First-principles data

Formula  Symmetry  Functional  Result
CsCdCmSe3  Cmcm  r2SCAN+rVV10  net magnetic moment 0.00 μB per formula unit
Ba2CuZnMn2F14  C2/c  r2SCAN+U  net magnetization 0.35 μ_B/atom